First-principles data

Formula  Symmetry  Case  measured  Functional  Remark  Mean electron mass [electron masses]
SiTe  Cmc21  +0.75% uniaxial strain along [001]  -  rev-vdW-DF2  -  0.21
K2SeCl4I2  I4/mmm  -  -  LDA  -  0.27
Pb3CdSe2Te2  R-3m  +1.5% biaxial strain in the (11-20) plane, other dimensions held  -  GGA-PBEsol  -  0.15
Ga4Al3P6As  R3m  on the lattice of In4Al3P6As  -  r²SCAN  -  0.10
cubic Ba2BiTaO6  Fm-3m  at 5 GPa  -  MVS  doubtful  0.95
Ga4Al4Te3SeS4  P3m1  -  -  HSE06+D3  -  0.52
BaLi4Bi2 intermetallic  R-3m  -  -  LDA  -  0.33
SO2  Aea2  at 6 GPa  -  HSE06+D3  -  1.55
CdP2  Pna21  +2% biaxial strain in the (100) plane  -  GGA-PBEsol  -  0.54
CIN  P4/nmm  -  -  LDA  -  1.28
CuAg3Hg2Si2S8  P1  at 0.5 GPa  -  BEEF-vdW  -  0.18
PbIn2SnO6 (lead indium tin oxide)  R-3  at 6 GPa  -  r²SCAN  -  0.31
CaPb4S5 (calcium lead sulfide)  I4/m  -  -  TM  -  0.26
Ag2SnCl6 (silver tin chloride)  R-3  -  -  mTASK  -  1.45
In2AlGaSe4  P1  -  -  r²SCAN  -  0.19
C20H10N4O2  P-1  -  -  rVV10  -  1.91
ScB4Sb5  I-4  -  -  MVS  -  0.82
BiNbO4  Cmc21  +2% uniaxial strain along [010]  -  GGA-PBEsol  -  0.83
IrInF6  R-3m  -  -  HSE  -  0.94
Mn2GeSe4  I-42m  -  -  r²SCAN  doubtful: it relaxed to a cell whose proportions differ from the given one's by over 8%  0.89
AgCdCO3H  P-6m2  -  -  GGA-PBEsol  -  0.36
Cd2Zr3O8 (cadmium zirconium oxide)  C2/m  +1.5% biaxial strain in the (010) plane, other dimensions held  -  r²SCAN  -  0.49
lithium niobite (LiNbO2)  -  -3% uniaxial strain along [1-100]  -  GGA-PBEsol  -  1.32
Ga3AlTeSe3  P3m1  at 3 GPa  -  rev-vdW-DF2  -  0.37
C20H18  C2  -  -  HSE06+D3  -  3.13
Al2B3P4As  R3m  -  -  GGA-PBEsol  doubtful: the gap is so narrow that the bands may be inverted  0.37
C4H12Cl2CoN20  P4nc  at 8 GPa  -  HSE  -  2.64
Cu2O  Pn-3m  +4.5% shear strain between [110] and [001]  unstrained Cu2O (Pn-3m): electron mass = 0.98 m_e  GGA-PBEsol  -  1.02
CsGeBiI6  P312  -  -  GGA-PBEsol  -  0.54
BaAs2H8  C2/m  -  -  r²SCAN+D3(BJ)  -  0.58
C8H6Se2  P21/c  at 4 GPa  -  HSE06+D3  doubtful: two programs disagree under rVV10  1.48
Cu2SiSe3  Cc  +2.25% biaxial strain in the (010) plane  -  GGA-PBEsol  doubtful: the gap is so narrow that the bands may be inverted  0.07